We ran DFT-HSE06 on Sr2RhZrO6 (C2/m) and found that its largest sphere-integrated Rh moment magnitude is 0.59 Bohr magnetons.
When Cs3VF6 (P2_1/c) is calculated with DFT-HSE06, the largest sphere-integrated V moment magnitude is 1.55 Bohr magnetons.
When Ba4NiTa10O30 (C2) is calculated with DFT-HSE06, the largest sphere-integrated Ni moment magnitude is 1.72 Bohr magnetons.
We ran DFT-HSE06 on Na2CrMoO4 (P2/m) and found that its largest sphere-integrated Cr moment magnitude is 2.50 Bohr magnetons and its largest sphere-integrated Mo moment magnitude is 1.64 Bohr magnetons.
When Rb3Li2HgF9 (P-3m1) is calculated with DFT-HSE06, the largest sphere-integrated Hg moment magnitude is 0.58 Bohr magnetons and the largest sphere-integrated F moment magnitude is 0.24 Bohr magnetons.
We ran DFT-HSE06 on Cs3Ag2CoCl9 (P-3m1) and found that its largest sphere-integrated Co moment magnitude is 2.61 Bohr magnetons.
We ran DFT-HSE06 on K2SrUCl8 (P2/m) and found that its largest sphere-integrated U moment magnitude is 1.85 Bohr magnetons.
When Rb2(O2)Br2 (P-3m1) is calculated with DFT-HSE06, the largest sphere-integrated O moment magnitude is 0.56 Bohr magnetons.